Computed values

Crystal	Space group	Functional	Result
hexagonal SrNi₂Si	P6₃/mmc, #194	r²SCAN	mean Bader basin volume (Sr) 19.9 Å³; mean Bader basin volume (Ni) 16.9 Å³; mean Bader basin volume (Si) 19.5 Å³
monoclinic YbYCl₆	C2, #5	r2SCAN+rVV10	mean Bader basin volume (Yb) 13.7 Å³; mean Bader basin volume (Y) 13.9 Å³; mean Bader basin volume (Cl) 33.5 Å³
tetragonal Nb₅Ga₂Ge	I4/mcm, #140	r²SCAN	mean Bader basin volume (Nb) 16.3 Å³; mean Bader basin volume (Ga) 17.9 Å³; mean Bader basin volume (Ge) 17.2 Å³
tetragonal LaNiRuB₂	I4̄m2, #119	r²SCAN	mean Bader basin volume (La) 21.0 Å³; mean Bader basin volume (Ni) 11.8 Å³; mean Bader basin volume (Ru) 16.1 Å³; mean Bader basin volume (B) 11.7 Å³
rhombohedral SrLaAsS	R3m, #160	r2SCAN+rVV10	mean Bader basin volume (Sr) 19.6 Å³; mean Bader basin volume (La) 22.6 Å³; mean Bader basin volume (As) 38.5 Å³; mean Bader basin volume (S) 34.1 Å³
orthorhombic SrPtO₃	Pnma, #62	r²SCAN	mean Bader basin volume (Sr) 15.0 Å³; mean Bader basin volume (Pt) 12.6 Å³; mean Bader basin volume (O) 11.7 Å³
monoclinic Ba₈BiP₄	C2/m, #12	r2SCAN+rVV10	mean Bader basin volume (Ba) 42.0 Å³; mean Bader basin volume (Bi) 91.5 Å³; mean Bader basin volume (P) 47.9 Å³
monoclinic Sr₂Rh₂Ge	C2/c, #15	r²SCAN	mean Bader basin volume (Sr) 19.4 Å³; mean Bader basin volume (Rh) 26.3 Å³; mean Bader basin volume (Ge) 22.7 Å³
triclinic C₁₀H₁₄N₂O₅	P1, #1	r2SCAN+rVV10	mean Bader basin volume (C) 7.4 Å³; mean Bader basin volume (H) 5.4 Å³; mean Bader basin volume (O) 16.1 Å³; mean Bader basin volume (N) 12.2 Å³
Sr3IrIn3Ge2	P-62m	r²SCAN	mean Bader basin volume (Sr) 19.2 Å³; mean Bader basin volume (Ir) 29.7 Å³; mean Bader basin volume (In) 24.7 Å³; mean Bader basin volume (Ge) 32.2 Å³
Ca6AuIn3	P21/m	r²SCAN	mean Bader basin volume (Ca) 16.9 Å³; mean Bader basin volume (Au) 47.0 Å³; mean Bader basin volume (In) 47.8 Å³
orthorhombic Sc₃As	Pnma, #62	r²SCAN	mean Bader basin volume (Sc) 18.6 Å³; mean Bader basin volume (As) 31.1 Å³
D024 TiPt3	P63/mmc	r²SCAN	mean Bader basin volume (Ti) 8.8 Å³; mean Bader basin volume (Pt) 17.2 Å³
monoclinic C₇H₆BNO₂	P2₁/c, #14	r2SCAN+rVV10	mean Bader basin volume (C) 10.6 Å³; mean Bader basin volume (H) 4.6 Å³; mean Bader basin volume (B) 2.0 Å³; mean Bader basin volume (O) 18.5 Å³; mean Bader basin volume (N) 21.0 Å³
tetragonal La₈Sn₅Te	I4̄, #82	r²SCAN	mean Bader basin volume (La) 26.5 Å³; mean Bader basin volume (Sn) 43.6 Å³; mean Bader basin volume (Te) 42.3 Å³
C15 NdIr₂	-	r²SCAN	mean Bader basin volume (Nd) 17.2 Å³; mean Bader basin volume (Ir) 19.4 Å³
orthorhombic C₅H₄O₂	Pna2₁, #33	r2SCAN+rVV10	mean Bader basin volume (C) 9.8 Å³; mean Bader basin volume (H) 5.8 Å³; mean Bader basin volume (O) 16.0 Å³
orthorhombic CaPt₂Ga₄	Pnma, #62	r²SCAN	mean Bader basin volume (Ca) 12.8 Å³; mean Bader basin volume (Pt) 24.4 Å³; mean Bader basin volume (Ga) 15.2 Å³
monoclinic Sr₄AgIn	C2/c, #15	r²SCAN	mean Bader basin volume (Sr) 29.7 Å³; mean Bader basin volume (Ag) 53.2 Å³; mean Bader basin volume (In) 74.9 Å³
orthorhombic AuAl	Pnma, #62	r²SCAN	mean Bader basin volume (Au) 27.2 Å³; mean Bader basin volume (Al) 7.3 Å³
TaRhPt4	C2/m	r²SCAN	mean Bader basin volume (Ta) 11.7 Å³; mean Bader basin volume (Rh) 14.1 Å³; mean Bader basin volume (Pt) 16.4 Å³
trigonal Ti₃NbC₂As₂	P3m1, #156	r²SCAN	mean Bader basin volume (Ti) 9.0 Å³; mean Bader basin volume (Nb) 12.5 Å³; mean Bader basin volume (C) 13.4 Å³; mean Bader basin volume (As) 20.9 Å³
tetragonal La₂YS₃	I4/mmm, #139	r²SCAN	mean Bader basin volume (La) 22.2 Å³; mean Bader basin volume (Y) 16.4 Å³; mean Bader basin volume (S) 27.9 Å³
monoclinic Zr₂Te₃	C2/m, #12	r2SCAN+rVV10	mean Bader basin volume (Zr) 15.7 Å³; mean Bader basin volume (Te) 36.4 Å³